DFT results

## cubic PoSe₃ in Im-3m, In_Po, 1/16 substitution
r²SCAN+rVV10 results
remark: doubtful: the k-mesh, or the interpolation on it, may be too coarse
D(E) averaged from about 0.4 eV below to about 0.4 eV above EF: 0.419 states/eV per atom

## tetragonal NbTaSe₈(100) surface in P422, 5.9-Å-thick slab
DFT (PBEsol) results
D(E) averaged from about 0.2 eV below to about 0.2 eV above EF: 0.494 states/eV per atom